Calculated properties

crystal; space group; system; method; remark; result
VMoCo2Si2; Pmn21; (100) surface, 5.3 Å film; DFT (LDA); doubtful: it includes the strain energy of another functional's geometry; surface energy σ 3.47 J m⁻²
rhombohedral ordered WSe0.25S1.75; No. 160; -; PBE+D3(BJ); -; V/N 17.7 Å^3/atom
TaCr2; Fd-3m; -; DFT-PBEsol; doubtful; density of states within about 0.4 eV of the Fermi energy 0.953 states/eV per atom
trigonal Sc2GaN3; No. 164; point defect V_N^0 (next to 6 Sc), -0.5% equibiaxial strain in (0001) ∥ cubic {111}, supercell size: 24 atoms, pure elemental reservoirs; MACE-MPA-0+D3(BJ) (machine-learned potential); -; formation energy E_f 4.29 eV
Si3GeSn2; Cm; (010) surface, 8.2 Å film, hydrogen-capped; DFT-PBEsol; -; VBM depth below vacuum 4.53 eV
tetragonal Mn2As(001) slab; -; 19.0 Å slab; DFT-PBE; -; surface energy σ 1.21 J m⁻²
3C-SiC(110) slab; -; 7.7 Å layer with hydrogen surface passivation; DFT-PBE; -; VBM depth below vacuum 5.13 eV
orthorhombic Nb4CN3; No. 42; point defect V_N^0 (site 2 of 2), simulation box of 24 atoms; DFT-PBEsol; -; density of states within about 0.4 eV of the Fermi energy 0.341 states/eV per atom
Pd2HgCoO4; C2/m; -; PET-OMAD-S (machine-learned potential); -; bulk modulus B 134 GPa
manganite (HMnO2); -; point defect Zn_Mn, 25% Zn doping; DFT-PBEsol; "not the ground state; doubtful: the moment doesn't fit the electron count, so bands are partly filled on this k-mesh"; "total magnetization of the cell 9.678 Bohr magnetons; max. atomic spin moment m_s 3.654 Bohr magnetons"
cubic NiTi2; No. 225; point defect V_Ni^0, simulation box of 24 atoms; PW91; -; density of states within about 0.4 eV of the Fermi energy 1.705 states/eV per atom
orthorhombic Sr4MgZnN4(100) slab; No. 65; 5.4 Å slab; HSE06@PBE; -; computed band gap 1.15 eV